Computed values

monoclinic HfO2 (space group P21/c), N on O's site next to Sn on Hf's site, charge 0, spin 1/2, on the O site with 3 Hf at a mean 2.08 Å, about C1 symmetry, nucleus: O with 3 Hf at 2.04 to 2.15 Å, 2.75 Å from the atom with the most spin by HSE06 (remark: this charge is never the stable one) => smallest-magnitude principal value of the ¹⁷O hyperfine tensor -7.09 MHz, ¹⁷O A-tensor eigenvalue of intermediate magnitude -7.38 MHz, largest-magnitude principal value of the ¹⁷O hyperfine tensor -25.6 MHz, core spin-polarisation contribution to A_iso(¹⁷O) 4.91 MHz
rutile TiO2, Pd(Ti), charge -1, spin 1/2, about D2h symmetry, nucleus: O with 2 Ti at 1.88 to 1.97 Å and 1 Pd at 2.02 Å, 2.02 Å from the atom with the most spin, mean of 4 alike by HSE06 => smallest-magnitude principal value of the ¹⁷O hyperfine tensor -13.7 MHz, ¹⁷O A-tensor eigenvalue of intermediate magnitude -14.0 MHz, largest-magnitude principal value of the ¹⁷O hyperfine tensor -19.8 MHz, core spin-polarisation contribution to A_iso(¹⁷O) 0.80 MHz
ZnGaInO4 (space group No. 10), W(In), Ga and Zn ordered in rows, charge +2, spin 1/2, on the In site with 6 O at a mean 2.19 Å, about Ci symmetry, nucleus: O with 1 Ga at 1.97 Å and 3 In at 2.17 to 2.27 Å, 3.95 Å from the atom with the most spin, mean of 2 alike by HSE06 (remark: sensitive to the k-mesh) => smallest-magnitude principal value of the ¹⁷O hyperfine tensor -5.13 MHz, ¹⁷O A-tensor eigenvalue of intermediate magnitude -5.47 MHz, largest-magnitude principal value of the ¹⁷O hyperfine tensor -8.65 MHz, core spin-polarisation contribution to A_iso(¹⁷O) 0.65 MHz
rutile GeO2 (space group No. 136), Y(Ge), charge +1, spin 1, about C2v symmetry, nucleus: O with 3 Ge at 1.87 to 1.92 Å, 2.55 Å from the atom with the most spin, mean of 4 alike by HSE06 => smallest-magnitude principal value of the ¹⁷O hyperfine tensor 1.30 MHz, ¹⁷O A-tensor eigenvalue of intermediate magnitude 1.43 MHz, largest-magnitude principal value of the ¹⁷O hyperfine tensor -7.33 MHz, core spin-polarisation contribution to A_iso(¹⁷O) 2.24 MHz